Computed values

Q: What does r2SCAN+rVV10 give for the (1 0 0) C$_2$H$_2$F$_3$KO$_4$S surface [P2$_1$/c, No. 14] (F termination above F and H, from the bulk band edges)?
A: The ionization potential (IP) is 7.2 eV.

Q: What does r2SCAN meta-GGA give for the (121) surface of Mg2SiSe4 [Pnma] (ending in Se over 2 Se, from the bulk band edges)?
A: The ionization potential (IP) is 6.4 eV.

Q: What does r2SCAN meta-GGA give for the (0 0 1) Cu$_2$In$_2$O$_5$ surface [Pna2$_1$, No. 33] (O termination above In, from the bulk band edges)?
A: The ionization potential (IP) is 5.5 eV.

Q: What does r2SCAN meta-GGA give for the (10-11) surface of Y3ScO6 [R-3] (ending in half a plane of Y over O, from the bulk band edges)?
A: The ionization potential (IP) is 5.6 eV.

Task: estimate the r2SCAN meta-GGA result for the (010) surface of KLiYF5 [P21/c] (ending in F over K, F, F and F, from the bulk band edges).
Answer: ionization potential (IP) 8.3 eV

Q: What does HSE06 hybrid DFT give for a (0 1 0)-oriented surface of Sn$_2$P$_2$Se$_6$ (tin selenohypodiphosphate) [P2$_1$/c, No. 14] (Se termination above half a layer of Se and Sn, from the bulk band edges)?
A: The ionization potential (IP) is 5.8 eV.

Task: estimate the HSE06 hybrid DFT result for the (1 0 0) BaVOF$_4$ surface [Fdd2, No. 43] (OF (out of OF$_3$) termination above 2 F (out of OF$_3$) and Ba$_2$V$_2$F$_2$, from the bulk band edges).
Answer: ionization potential (IP) 7.5 eV

Task: estimate the r2SCAN+rVV10 result for CsDyZnSe3(1 3 0) surface [Cmcm] (outermost layer Zn, subsurface Cs, from the bulk band edges) (remark: 4f levels left out).
Answer: ionization potential (IP) 5.0 eV

Task: estimate the r2SCAN meta-GGA result for the (0 1 0) orthorhombic zinc silicon nitride surface [Pna2$_1$, No. 33] (N termination above ZnSi, from the bulk band edges).
Answer: ionization potential (IP) 6.5 eV

Task: estimate the r2SCAN meta-GGA result for the (001) surface of Mg2C3 [C2/m] (ending in Mg over C, from the bulk band edges).
Answer: ionization potential (IP) 3.0 eV

Task: estimate the HSE06 hybrid DFT result for the (1 1 0) monoclinic barium magnesium disilicate surface (O termination above O and Si, from the bulk band edges).
Answer: ionization potential (IP) 7.2 eV

Task: estimate the r2SCAN+rVV10 result for the (1 1 0) ordered InAs$_{0.875}$P$_{0.125}$ surface [F$\bar{4}$3m, No. 216] (In$_4$As$_4$ termination above In$_4$As$_3$P, from the bulk band edges).
Answer: ionization potential (IP) 5.1 eV